We ran r²SCAN on Sc3Zr5 (space group Cmmm) and found that its mean Bader basin volume (Sc) is 14.7 Å³ and its mean Bader basin volume (Zr) is 29.0 Å³.
We ran r²SCAN on Ti4VCo5 (space group P4/mmm) and found that its mean Bader basin volume (Ti) is 9.8 Å³, its mean Bader basin volume (V) is 10.7 Å³ and its mean Bader basin volume (Co) is 16.2 Å³.
We ran r²SCAN on Hf2NiZn (space group P4/mmm) and found that its mean Bader basin volume (Hf) is 15.4 Å³, its mean Bader basin volume (Ni) is 17.7 Å³ and its mean Bader basin volume (Zn) is 18.5 Å³.
When Y3SnS2 (space group Immm) is calculated with r²SCAN, the mean Bader basin volume (Y) is 16.2 Å³, the mean Bader basin volume (Sn) is 39.0 Å³ and the mean Bader basin volume (S) is 29.2 Å³.
When Sr6(Te2O6)(TeO3)2Br4 (space group C2/m) is calculated with r²SCAN, the mean Bader basin volume (Sr) is 17.7 Å³, the mean Bader basin volume (Te) is 20.0 Å³, the mean Bader basin volume (Br) is 37.5 Å³ and the mean Bader basin volume (O) is 15.4 Å³.
We ran r²SCAN+rVV10 on C14H14Cl2CuN2 (space group P-1) and found that its mean Bader basin volume (N) is 12.2 Å³, its mean Bader basin volume (H) is 6.3 Å³, its mean Bader basin volume (Cu) is 13.2 Å³, its mean Bader basin volume (C) is 10.1 Å³ and its mean Bader basin volume (Cl) is 32.8 Å³.
When BaMg2Zn2Sn2 (space group R-3m) is calculated with r²SCAN, the mean Bader basin volume (Ba) is 31.0 Å³, the mean Bader basin volume (Mg) is 6.9 Å³, the mean Bader basin volume (Zn) is 23.1 Å³ and the mean Bader basin volume (Sn) is 41.9 Å³.
When Cs2PbBr2F2 (space group I4/mmm) is calculated with r²SCAN+rVV10, the mean Bader basin volume (Cs) is 35.9 Å³, the mean Bader basin volume (Pb) is 22.3 Å³, the mean Bader basin volume (Br) is 42.6 Å³ and the mean Bader basin volume (F) is 16.8 Å³.
When Fe2IrCl8 (space group Cm) is calculated with r²SCAN+U+rVV10, the mean Bader basin volume (Fe) is 12.1 Å³, the mean Bader basin volume (Ir) is 14.7 Å³ and the mean Bader basin volume (Cl) is 28.9 Å³.
We ran r²SCAN+U on Ce2PaO4Se (space group P4/mmm) and found that its mean Bader basin volume (Ce) is 19.1 Å³, its mean Bader basin volume (Pa) is 16.5 Å³, its mean Bader basin volume (O) is 12.7 Å³ and its mean Bader basin volume (Se) is 34.3 Å³.
When Cu3Cr9Se16 (space group R3m) is calculated with r²SCAN, the mean Bader basin volume (Cu) is 15.0 Å³, the mean Bader basin volume (Cr) is 11.0 Å³ and the mean Bader basin volume (Se) is 26.4 Å³.
When Ca2PtAuAl4 (space group Amm2) is calculated with r²SCAN, the mean Bader basin volume (Ca) is 14.0 Å³, the mean Bader basin volume (Pt) is 38.4 Å³, the mean Bader basin volume (Au) is 36.9 Å³ and the mean Bader basin volume (Al) is 14.4 Å³.